DFT results

Task: estimate the DFT (PBEsol) result for Al3 As1 N1 Sb1 [P3m1, No. 156].
Answer: formation energy -0.2 eV per atom

Q: What does DFT (PBEsol) give for barium sulphide [P63/mmc, No. 194] (+2.4% axial strain along [1-100] at fixed cross-section)?
A: The min. optical phonon freq. at Γ (imag. as negative) is 44.01 1/cm.

Q: What does DFT-LDA give for CoAl2B6 [R-3m] (remark: not the ground state)?
A: The mean density of states in a window of roughly ±0.2 eV centred on EF is 0.450 states/eV per atom, the spin polarization near the Fermi level is -51.82 % and the largest local spin magnetic moment μ_spin is 1.171 Bohr magnetons.

Task: estimate the DFT (PBEsol) result for Ca1 Cd4 Sb4 Ti1 [P2/m, No. 10] (+1.2% [010] uniaxial strain).
Answer: magnetic moment per atom 0.2 μB/atom

Task: estimate the DFT-LDA result for Co1 Mn1 Pd1 Pt1 [Pmmm, No. 47] (-2.4% axial strain along [010] at fixed cross-section).
Answer: mean density of states in a window of roughly ±0.4 eV centred on EF 1.203 states/eV per atom and largest local spin magnetic moment μ_spin 3.276 Bohr magnetons

Q: What does r2SCAN meta-GGA give for Ga1 Ge1 O7 Sc1 Si1 [P1, No. 1] (-3% (001) biaxial strain, out-of-plane dimension fixed) (remark: without LO-TO splitting)?
A: The highest Γ-point phonon frequency is 1103 1/cm.

Task: estimate the MACE-MPA-0 (machine-learned potential) result for C1 Ge1 Sn1 V1 [R3m, No. 160] (remark: doubtful: it includes the strain energy of another functional's geometry).
Answer: formation energy 0.3 eV per atom

Q: What does MACE-MPA-0 (machine-learned potential) give for Ge4 Si3 Sn1 [P3m1, No. 156]?
A: The mean atomic volume is 24 Å^3/atom.